Computed values

When Os impurity in cubic titanium(IV) carbide [Fm3̄m, #225] (chemical potentials bounded by the elemental phases or spontaneous vacancy formation, competing compounds not considered) is calculated with PBEsol on r2SCAN geometries (remark: not checked against measurements), the equilibrium interstitial diffusion activation energy Q in the Ti-rich limit, measured from its lowest-energy site is 8.39 eV and the equilibrium interstitial diffusion activation energy Q in the C-rich limit, measured from its lowest-energy site is 9.06 eV.

We ran DFT (r2SCAN) on Sn impurity in orthorhombic titanium disilicide [Cmcm, #63] (chemical potentials bounded by the elemental phases or spontaneous vacancy formation, competing compounds not considered) (remark: not checked against measurements) and found that its equilibrium interstitial diffusion activation energy Q in the Ti-rich limit, measured from its lowest-energy site is 7.51 eV and its equilibrium interstitial diffusion activation energy Q in the Si-rich limit, measured from its lowest-energy site is 6.80 eV.